First-principles data

[r²SCAN] Pb2ZrTiO6 (PZT 50/50) (No. 6) (remark: doubtful: the cell and its end members may not have kept one structure): excess enthalpy over a mechanical mixture of P21/m PbTiO3 and P21/m PbZrO3 = 41.80 meV per atom